Simulation summary

[PET-MAD-S 1.6+D3(BJ) (machine-learned potential)] InAl₂Sb₃ (#156), (112̄0)-oriented surface, 4.5 Å slab: surface energy γ = 0.59 J m⁻²
[PBEsol+D3(BJ)] Si₂CGe (#156), (112̄0)-oriented surface, 6.9 Å slab (remark: doubtful: it includes the strain energy of another functional's geometry): surface energy γ = 0.77 J m⁻²
[LAK] B1 strontium oxide, (0 0 1)-oriented surface, 13.0 Å slab (remark: doubtful: it includes the strain energy of another functional's geometry): surface energy γ = 0.65 J m⁻²
[DFT-LDA] ordered Sc₀.₅Ga₀.₅N (#166), (112̄0)-oriented surface, 7.7 Å slab: surface energy γ = 2.60 J m⁻²